DFT results

According to ωB97M-V/SMD//B3LYP-D4 with no outer waters, [MnO$_{4}$]2- (solvent: water) (tetrahedral, doublet) has a WBI for the terminal Mn–oxo bond of 1.25.